Calculated properties

We ran r²SCAN+rVV10 on H₂O on a (2×2)-O overlayer at hcp hollows on Ru(0001), θ_O = 1/4 ML (undissociated, 0.99 molecules/nm²) and found that its deformation energy of the surface is 0.04 eV, its deformation energy of the adsorbate is 0.01 eV, its interaction energy of the deformed adsorbate and surface is -1.06 eV, its nonlocal dispersion term of the adsorption energy is -0.17 eV, its zero-point energy change on adsorption is 0.10 eV and its highest harmonic wavenumber of the adsorbate is 3752 cm-1. We ran r2SCAN on CaPtSi (P213) (r2SCAN structure) and found that its mean Fermi velocity is 6.24 ×10⁵ m/s. When a Zn atom (neighbours O at 1.94, 1.96 and 2.24 Å; H at 1.61 Å; nearest metal Zn at 2.57 Å; 1.61 Å from the defect) at interstitial H (charge -1; as H on metal; nearest metals Zn at 1.6 Å, Zn at 2.0 Å, Ga at 2.5 Å, In at 3.2 Å and In at 3.2 Å) in amorphous In-Ga-Zn-O (In:Ga:Zn = 4:2:3) is calculated with r2SCAN (remark: not checked against measurements; a learned potential made the glass; usually not the lowest form at this charge; without the cell's charged background, about 0.2 eV higher per unit of positive charge; with the core hole its sign may differ), the initial-state Zn 1s binding-energy shift (relative to its element's mean in the defect-free film) is 0.30 eV and the initial-state Zn 1s binding-energy shift (relative to the same atom without the defect) is -0.04 eV. We ran r²SCAN ΔSCF on the metal atom (of those within 4 Å) whose 1s level changes most at interstitial H (charge +1) in InGaZnO₄ (amorphous, low density, 4.75 g/cm³) (remark: not checked against measurements; a learned potential made the glass; some sites aren't minima in HSE06; some sites include a lasting rearrangement of the glass) and found that its scatter (1σ) of the core-level Zn 2p binding-energy shift (over 11 sites where that is Zn) is 0.32 eV. We ran ωB97M-V without VV10//ωB97X-D3(BJ) on gaseous Mn(CO)4 (name: tetracarbonylmanganese) (remark: a ground state's spin is unsure) and found that its dipole moment is 0.01 D. We ran CCSD(T)//ωB97X-D3(BJ) on the gas-phase insertion Al(CH3CH(CH3)O)(CH3)2 + SiH2 → Al(CH3CH(CH3)O)(SiH2CH3)(CH3) and found that its reaction enthalpy at 298 K is -216.9 kJ/mol. We ran HSE06 on r²SCAN geometries on an In atom (bonded to 6 O at 2.09 to 2.37 Å) in amorphous In-Ga-Zn-O (In:Ga:Zn = 2:3:1) (sample 1, generated by quenching, no defect introduced) (remark: such values missed their lab check, which had only other elements; a learned potential made the glass) and found that its quadrupole coupling C_Q of ¹¹⁵In is 215 MHz. We ran HSE06-D3//r²SCAN+rVV10 on isobutane adsorbed on hydroxylated α-Al2O3(0001), with 15.3 bridging OH per nm² (undissociated, 0.73 molecules/nm²) (remark: not checked against measurements) and found that its adsorption energy (negative if bound) is -0.42 eV. When the reaction Ir(hfac)(CO)2* → Ir(CF3C(O)CC(CF3)O)(CO)2* + H* on Ir(211) (hfac: hexafluoroacetylacetonate) is calculated with optB88-vdW//rev-vdW-DF2 (remark: this method puts whole depositions too far uphill), the reaction energy (each species adsorbed separately) is -0.03 eV. We ran PBE0-D3(BJ) on r²SCAN+rVV10 geometries on one H2O molecule in amorphous hydrogenated silicon with 10 at.% hydrogen content (simulated as H₁₂Si₁₀₈) (at the bottleneck in one periodic cell, closest contact 1.57 Å between H of the gas and H of the glass, opening centred 0.65 Å from the nearest atom of the undisturbed structure) (remark: not checked against measurements; a learned potential made the glass; for the intact gas, which may also react with the glass; what the saddle joins is unconfirmed) and found that its barrier to permeation (highest point of the easiest path through the glass, relative to the free gas) is 1.32 eV and its barrier to diffusion (highest point of the easiest path through the glass, relative to the lowest site) is 1.53 eV. When rutile TiO2 with 1 Ge for Ti in 8 formula units ((110) film clamped to the lattice of SnO2, space group P1, the ideal rutile cell's axes a ≤ b) is calculated with PBEsol on r²SCAN+rVV10 geometries (remark: not checked against measurements; for one orientation of the dopants), the mean Born effective charge of Ti along a is 5.52 e, the mean Born effective charge of Ti along b is 5.55 e, the mean Born effective charge of Ti along c is 6.11 e, the mean Born effective charge of Ge along a is 4.94 e, the mean Born effective charge of Ge along b is 4.92 e and the mean Born effective charge of Ge along c is 5.39 e. We ran HSE06 (partly with r²SCAN force constants) + T-matrix and Boltzmann transport on substitutional iridium on the carbon site (Ir_C) in 3C-SiC (defects of charge +1 at 1 × 10²⁰ cm⁻³, no scattering by free electrons or holes) (remark: the same calculation in r2SCAN missed its lab check on dopants that give free carriers; from a small supercell, whose images affect the defect strongly) and found that its mean phonon-defect scattering rate from the mass change alone (2 THz) is 4.5 ns⁻¹, its mean phonon-defect scattering rate from the mass change alone (3 THz) is 61 ns⁻¹, its mean phonon-defect scattering rate from the mass change alone (4 THz) is 810 ns⁻¹, its mean phonon-defect scattering rate from the mass change alone (6 THz) is 130 ns⁻¹, its mean phonon-defect scattering rate from the mass change alone (8 THz) is 66 ns⁻¹ and its mean phonon-defect scattering rate from the mass change alone (12 THz) is 78 ns⁻¹. When V_O near the a-HfO₂/a-SiO₂ interface (0.6 Å into the amorphous HfO2 from interface 2, total charge +1, reaction: H in the O vacancy → the vacancy + H on a nearby anion) is calculated with HISS (remark: one path at one site in one model; an end point may not be fully relaxed; the path dips below its start; the products have a lower arrangement; not checked against measurements), the reaction energy (final less initial state) is 2.11 eV. We ran PBE0-D3(BJ) on the gas-phase reaction SiCl3CH2CHCH2 → SiCl3CHCHCH2 + H (remark: not checked against measurements) and found that its reaction enthalpy at 298 K is 341.9 kJ/mol and its reaction entropy at 298 K and 1 bar is 114 J/(mol K). When interstitial C in CoSi (P213) (under 1 bar each of CH4 and H2, if no compound forms) is calculated with PBEsol on rescaled r²SCAN geometries (remark: not checked against measurements), the log10 of the solubility in C atoms per host atom (100 °C) is -64.1, the log10 of the solubility in C atoms per host atom (400 °C) is -33.3 and the log10 of the solubility in C atoms per host atom (800 °C) is -18.8. We ran scalar-relativistic ωB97M-V on an isolated pair of neutral Cl and Te atoms (lowest electronic state found, spin-unrestricted) (remark: unlike r2SCAN's) and found that its net number of unpaired spins (0.3 Å apart) is 1. When the reaction Hf(OiPr)4 → Hf(OiPr)3* + OiPr* (Hf(OiPr)4 = tetraisopropoxohafnium) at a full inhibitor layer of butanethiol (bound by BuSH → C4H9* + S* + ½ H2; 2.7 per nm²) on bare W(110) (1.48 nm² cell) is calculated with rev-vdW-DF2//r²SCAN+rVV10 (remark: not checked against measurements; the inhibitors move aside, over an unknown barrier), the reaction energy (from the separated reactants to the adsorbed products) is -0.79 eV. We ran PBEsol on r²SCAN geometries on an extra Ru atom in hydrogenated amorphous silicon carbide (SiC:H) with 42% H (charge +1, Fermi level at mid-gap, mean over cells' lowest sites) (remark: not checked against measurements; the glass is a bond-switching model) and found that its solution energy (against bulk Ru) is 2.44 eV and its solution energy (against a free Ru atom) is -5.33 eV. When an isolated Te⁰–Te⁰ atom pair (lowest-energy electronic state found) is calculated with scalar-relativistic r²SCAN, the energy of the next electron configuration found above the lowest (0.9 Å apart) is 0.36 eV, the energy of the next electron configuration found above the lowest (1 Å apart) is 0.95 eV, the energy of the next electron configuration found above the lowest (1.1 Å apart) is 0.98 eV, the energy of the next electron configuration found above the lowest (1.2 Å apart) is 0.99 eV, the energy of the next electron configuration found above the lowest (1.3 Å apart) is 1 eV and the energy of the next electron configuration found above the lowest (1.8 Å apart) is 0.99 eV. We ran DD-PBE0 on interstitial O₂ in amorphous Ga-Zn-O (Ga:Zn = 5:1) (void-adjacent site whose q = 0 configuration is triplet O₂ with neither O metal-bound) (remark: a learned potential made the glass; not checked against measurements, and a related check on crystals missed; one site in one model) and found that its effective correlation energy U is 0.42 eV. We ran r2SCAN on the twinned slab bounded by two (111) twin boundaries three interplanar spacings apart in Ag (Fm-3m) (both boundaries taken together) (remark: not checked against measurements) and found that its fault energy is 19.8 mJ/m² and its fault energy before relaxation is 20.1 mJ/m². We ran HSE06 on substitutional carbon on the hafnium site (C_Hf) in HfO₂ (hafnium oxide) (Pca2₁) and found that its distance from the C atom to its nearest neighbour, O (charge 0) is 1.26 Å, its displacement of the C atom from the lattice site (charge 0) is 1.26 Å, its distance from the C atom to its nearest neighbour, O (charge -2) is 1.29 Å, its displacement of the C atom from the lattice site (charge -2) is 1.63 Å, its distance from the C atom to its nearest neighbour, O (charge -3) is 1.36 Å and its displacement of the C atom from the lattice site (charge -3) is 1.57 Å. When an unsupported (100) nanosheet comprising 8 cationic layers of t-ZrO₂ (P42/nmc) ((a, b, c) = (3.6, 3.6, 5.2) Å for indexing, bare slab in a (1 × 2) simulation cell) is calculated with r²SCAN+rVV10 (remark: not checked against measurements; it may have no barrier to the lower form; only metastable), the effective coordination number in cation layer 7 (counted from the face with the higher vacuum level) is 6.5 and the effective coordination number in cation layer 8 (counted from the face with the higher vacuum level) is 5.6. We ran r2SCAN on Ag solute at the Σ9 (221)[1-10] STGB in bcc Mo (solute coverage 1.12 atoms/nm²) (remark: this method missed its lab check) and found that its segregation energy from its most stable site in bulk Mo (negative if bound) (most stable site) is -1.13 eV. When wz-Al₀.₇₅Sc₀.₂₅N alloyed with P at an anion fraction of 2.08% (fully relaxed, single Al₃₆Sc₁₂PN₄₇ SQS) is calculated with PBEsol (remark: not checked against measurements), the lattice constant a is 3.245 Å and the lattice constant c is 4.997 Å. When the band of the symmetric Si-O stretch of O bonded to two Si (mixed with the motion of the slab's own bonds; skeletal bend at Si bonded to C and three O; one mode per cell) at the reacting site after the step O-H* + SiPh(OMe)3 → O-SiPh(OMe)2* + MeOH on α-cristobalite SiO₂(101) surface with 4.9 single silanol groups per nm² (computational cell 1.6 nm² in area) is calculated with PBEsol (remark: such values missed their lab check in r2SCAN+rVV10; the product may have lower forms; less sure, as it couples to atoms that were held), the harmonic wavenumber is 732 cm-1. We ran transition-state theory on rev-vdW-DF2//r²SCAN+rVV10 on the reaction MoCl5 → MoCl4* + Cl* on bare Cu(111) surface (cell footprint 0.88 nm², gas pressure set to 10 Pa) (remark: this method missed its lab check on sticking probabilities; the product can fall back, so it assumes a further step that takes 1 s) and found that its log10 of the net rate per site in s⁻¹, ignoring competing reactions (150 °C) is 2.1, its log10 of the net rate per site in s⁻¹, ignoring competing reactions (250 °C) is 1.7, its log10 of the net rate per site in s⁻¹, ignoring competing reactions (350 °C) is 1.4 and its log10 of the net rate per site in s⁻¹, ignoring competing reactions (450 °C) is 1.2. When SiGe (F-43m) with 6.25% of the Si atoms replaced by Bi (1.5×10²¹ cm⁻³) (chemically ordered alloy, periodic neutral impurities, r2SCAN lattice of the undoped host, spin-orbit coupling neglected) is calculated with LAK on r²SCAN geometries (remark: not checked against measurements; the sampled k-points may miss some valleys), the Fermi level above the conduction band edge (undoped host with as many electrons in jellium) is 0.348 eV. When interstitial Cl in amorphous In-Ga-Zn oxide (In:Ga:Zn = 1:2:1) (at a site where it rests at charge -1 as a chloride ion, with Cl bonded to Zn at 2.28 Å, In at 2.94 Å, Fermi level at the conduction band minimum, against ½Cl2) is calculated with r2SCAN (remark: a learned potential made the glass; not checked against measurements; one site in one model; includes a lasting rearrangement of the glass), the formation energy (charge -1) is -1.01 eV. We ran LDA on polar orthorhombic ZrO₂ (space group 29) with cation-site Ca at 3.12% and compensating O vacancies on 1.56% of the O sublattice (film orientation (111), biaxial strain -1%, one Zr₃₁CaO₆₃ SQS, switching path: uniform, polar ↔ spacer layer swap) (remark: the same calculation in r2SCAN+rVV10 missed its lab check; real films switch at far lower fields) and found that its intrinsic coercive field from the path's steepest slope (forward) is 10.1 MV/cm and its intrinsic coercive field from the path's steepest slope (backward) is 7.2 MV/cm. When CH3CO adsorbed on Rh(111) is calculated with rev-vdW-DF2, the shortest bond from adsorbate C to surface Rh is 1.95 Å, the shortest bond from adsorbate O to surface Rh is 2.13 Å, the C-H bond length within the adsorbate is 1.10 Å, the C-C bond length within the adsorbate is 1.50 Å and the C-O bond length within the adsorbate is 1.26 Å. When the reaction Co(CO)3(NO)(g) → Co(s) + CO2(g) + 2 CO(g) + 1/2 N2(g) is calculated with r²SCAN+rVV10//rev-vdW-DF2 (remark: this method missed its lab check, putting depositions too far uphill), the electronic reaction energy is -0.59 eV, the reaction free energy with each gas at 1 bar (200 °C) is -2.24 eV, the reaction free energy with each gas at 1 bar (300 °C) is -2.56 eV and the reaction free energy with each gas at 1 bar (400 °C) is -2.88 eV.